- ThRhGeSi2 [I4mm]: r2SCAN meta-GGA average volume per atom 18 A^3/atom